DFT results

With r2SCAN, we obtain for Al3Ga2Pt3Si in P3m1 a solar absorptance of a flat surface of 22 %, a LSPR quality factor −ε′/ε″ (λ = 532 nm) of 2.30, a reflectance R at λ = 532 nm of 76 %, a visible light transmission (VLT) at 10 nm film thickness of 60 % and a polarization-dependent reflectance difference (532 nm) of 7 points. With HSE06+D3, we obtain for TlSbTe2 in R-3m an E_form of -0.22 eV atom⁻¹. Calculations on LiPbCl3 in Cmcm with PBEsol yield a net magnetic moment μ of 0.00 μ_B/atom. Calculations on LaTeF in P63/mmc with r²SCAN+rVV10 yield a calculated Eg^dir of 1.22 eV. With PBEsol, we obtain for chalcopyrite-type CuPN2 (temperature: 300) a phonon thermal conductivity κph in the best heat-conducting direction at 300 K (Boltzmann transport, PBEsol functional) of 17.14 W m⁻¹ K⁻¹, a lattice thermal conductivity along the least conductive direction at 300 K (BTE, PBEsol) of 13.53 W m⁻¹ K⁻¹, a ratio of highest to lowest directional lattice thermal conductivity at 300 K from the Boltzmann transport equation with PBEsol of 1.27, a PBEsol-BTE mean phonon thermal conductivity at 300 K neglecting phonon-isotope scattering of 14.79 W m⁻¹ K⁻¹, a mean frequency-normalised phonon broadening at 300 K from Boltzmann transport with the PBEsol functional of 2.3 % and a mean free path at which the normalised cumulative κph reaches 0.5 at 300 K in PBEsol BTE calculations of 259.4 nm. Calculations on V2O5 in Pmc21 with r2SCAN yield a minimum principal piezoelectric strain coefficient for a field along the polar axis of -15.4 pC/N, a largest squared coupling factor of the thickness-shear mode of 9.7 %, a largest thin-film transverse piezoelectric coefficient e31,f of 0.77 C/m2 and a largest ratio of the squared effective piezoelectric coefficient e31,f to the absolute permittivity of 4.1 GPa. Calculations on Cu2AuSn2 in I4/mmm with the learned potential PET-MAD, at its own relaxed structure and not DFT's yield a MLIP-relaxed volume of 18.65 Å³ per atom, an E_f (MLIP energies, MLIP-relaxed geometries) of 0.165 eV atom⁻¹ and a machine-learned force field energy above the hull of competing phases at MLFF-optimised geometries of 220 meV/atom. Calculations on SnBe2F6 in C2 with r²SCAN+rVV10 yield a wavenumber of the softest optical phonon of 93 1/cm, a highest zone-centre phonon wavenumber with the longitudinal-optical (LO) correction of 960 1/cm and a total hyperbolic bandwidth of 407 1/cm. Calculations on ZnAgMg in Imma (wavelength: 350, thickness: 10) with PBEsol, for the best-conducting or the mean polarisation yield an Epl of the lowest plasmon mode (best-conducting or average polarization) of 9.93 eV. Calculations on AlMoSi in Fdd2 with PBEsol yield an electrical resistivity of a square nanowire 8 nm wide at 300 K of 44.1 μΩ-cm. With r²SCAN, harmonic, we obtain for Ti2O3S in C2 a r2SCAN-calculated lowest optical vibrational frequency at Γ (minus sign for imaginary modes) of 29 1/cm, a highest Γ-point phonon frequency without LO-TO splitting (r2SCAN) of 1027 1/cm, a softest cell-doubling zone-boundary phonon in r2SCAN (imaginary frequencies given as negative) of -31 1/cm, a wavenumber of the largest imaginary mode at the r²SCAN level (written as negative, 0 if absent) of -31 1/cm and a highest phonon frequency calculated with r2SCAN of 1030 1/cm. With Boltzmann equation in PET-OMat, on a structure that the potential relaxed and DFT didn't, we obtain for UBi2Tm4O12 in P-1 (temperature: 300) an average lattice thermal conductivity at 300 K from the Boltzmann transport equation with a machine-learned potential of 2.52 W m⁻¹ K⁻¹, a MLIP-BTE lattice thermal conductivity κL in the best-conducting direction at 300 K of 2.88 W m⁻¹ K⁻¹, a smallest eigenvalue of κ_lat (ML potential, phonon BTE, T = 300 K) of 2.25 W m⁻¹ K⁻¹, a ratio of κL along the most conductive direction to that along the least conductive at 300 K (Boltzmann transport, ML interatomic potential) of 1.28, a directionally averaged lattice thermal conductivity κL of the isotopically pure crystal at 300 K from the phonon BTE with an ML potential of 2.52 W m⁻¹ K⁻¹ and an avg. phonon linewidth/frequency (300 K, BTE, ML potential) of 3.5 %. Calculations on SnLa3C in Pm-3m with PBEsol with the coupling to phonons yield a Sommerfeld coefficient of 10.75 mJ/(mol K²). Calculations on ThTe3 in Cmcm with r²SCAN+rVV10 yield a width of the energy window where the principal components of Re ε differ in sign of 0.65 eV, a chroma of 2, a L* colour parameter of 66, an a* of 2, a CIE b* of 0.00 and a minimum plasma energy over polarizations of 0.33 eV. Calculations on MoPt2-type Pt2V in Immm with r2SCAN yield a volumetric mass density of 16.95 g/cc. Calculations on ZrRhSb in P63mc with r2SCAN yield an E_form of -0.95 eV atom⁻¹.